DFT results

Formula, Symmetry, Method, Remark, Result, measured
Ag2SiS3, "Cc, monoclinic", HSE06, -, electronic part of the relative permittivity (εel) 5.73; refractive index (RI) 2.39; n_max − n_min 0.087; normal-incidence reflectivity from ε∞ 0.169; high-frequency polarizability α∞ 18.6 Å³ per formula unit, -
Sr2GaTaO6, Fm-3m, HSE06, -, electronic part of the relative permittivity (εel) 3.97; refractive index (RI) 1.99; n_max − n_min 0.000; normal-incidence reflectivity from ε∞ 0.110; high-frequency polarizability α∞ 14.6 Å³ per formula unit, -
CaCu2F8, "I422, tetragonal", HSE06, -, electronic part of the relative permittivity (εel) 2.45; refractive index (RI) 1.57; n_max − n_min 0.078; normal-incidence reflectivity from ε∞ 0.049; high-frequency polarizability α∞ 11.3 Å³ per formula unit, -
MgAl10O16, "R3m, rhombohedral", r²SCAN, -, electronic part of the relative permittivity (εel) 2.96; ionic part of the relative permittivity 5.40; refractive index (RI) 1.72; n_max − n_min 0.012; normal-incidence reflectivity from ε∞ 0.070; high-frequency polarizability α∞ 23.6 Å³ per formula unit, "MgAl10O16 (spinel, Fd-3m): refractive index = 1.729 (at 589 nm, synthetic)"
KMoO(PO4)Cl, "P4/nmm, tetragonal", r2SCAN+U and HSE06, has imaginary modes, electronic part of the relative permittivity (εel) 2.81; ionic part of the relative permittivity 6.14; refractive index (RI) 1.68; n_max − n_min 0.054; normal-incidence reflectivity from ε∞ 0.064; high-frequency polarizability α∞ 13.8 Å³ per formula unit, -
InTe, "R3m, rhombohedral", r2SCAN and r2SCAN+rVV10, -, electronic part of the relative permittivity (εel) 8.56; ionic part of the relative permittivity 2.15; refractive index (RI) 2.93; n_max − n_min 0.108; normal-incidence reflectivity from ε∞ 0.241; high-frequency polarizability α∞ 12.2 Å³ per formula unit, -
BaSrTi2O6, "P4/mmm, tetragonal", r²SCAN, has imaginary modes, electronic part of the relative permittivity (εel) 5.84; refractive index (RI) 2.42; n_max − n_min 0.002; normal-incidence reflectivity from ε∞ 0.172; high-frequency polarizability α∞ 18.2 Å³ per formula unit; maximum polar-mode LO frequency ωLO 778 1/cm, "Ba0.5Sr0.5TiO3 (alloy, Pm-3m): electronic permittivity = 5.43 (298 K, square of refractive index, film deposited at 25% OMR, refractive index squared), refractive index = 2.37 (film, at 600 nm, 298 K)"
SrAgZnF6, "C2/c, monoclinic", r2SCAN and HSE06, -, electronic part of the relative permittivity (εel) 2.32; ionic part of the relative permittivity 7.05; refractive index (RI) 1.52; n_max − n_min 0.145; normal-incidence reflectivity from ε∞ 0.043; high-frequency polarizability α∞ 10.1 Å³ per formula unit, -
Cu2MoO4, "Fddd, orthorhombic", r²SCAN, -, electronic part of the relative permittivity (εel) 5.67; ionic part of the relative permittivity 2.47; refractive index (RI) 2.38; n_max − n_min 0.099; normal-incidence reflectivity from ε∞ 0.167; high-frequency polarizability α∞ 14.9 Å³ per formula unit, -
CaCoTeO5, "C2/c, monoclinic", r2SCAN+U and HSE06, -, electronic part of the relative permittivity (εel) 3.58; ionic part of the relative permittivity 8.19; refractive index (RI) 1.89; n_max − n_min 0.055; normal-incidence reflectivity from ε∞ 0.095; high-frequency polarizability α∞ 11.5 Å³ per formula unit, -
CsFeO2, "Fd-3m, cubic", HSE06, -, electronic part of the relative permittivity (εel) 3.72; refractive index (RI) 1.93; n_max − n_min 0.000; normal-incidence reflectivity from ε∞ 0.100; high-frequency polarizability α∞ 8.83 Å³ per formula unit, -
Er3CuSnS7, "P63, hexagonal", r²SCAN, -, electronic part of the relative permittivity (εel) 7.15; ionic part of the relative permittivity 8.48; refractive index (RI) 2.67; n_max − n_min 0.006; normal-incidence reflectivity from ε∞ 0.208; high-frequency polarizability α∞ 40.2 Å³ per formula unit, -